[G0W0 from r²SCAN] Na2MgCl4 (Pbam, orthorhombic): onset energy of fast electron-initiated impact ionization (G0W0) = 13.2 eV, hole energy at the onset of rapid impact ionization from G₀W₀ = 13.2 eV, electron lifetime τ(Ec + 15 eV) from G_0W_0 = 2.89 fs, theoretical G0W0 band gap used for the impact ionization rates = 8.31 eV
[G0W0 from r²SCAN] sinoite (Si2ON2): onset energy of fast electron-initiated impact ionization (G0W0) = 12.3 eV, hole energy at the onset of rapid impact ionization from G₀W₀ = 14.9 eV, electron lifetime τ(Ec + 15 eV) from G_0W_0 = 2.62 fs, theoretical G0W0 band gap used for the impact ionization rates = 7.63 eV